Formula & Symmetry & Functional & Bulk modulus B0 [GPa] \\
\hline
Cu2PSe4 & I-42m & PBEsol & 39 \\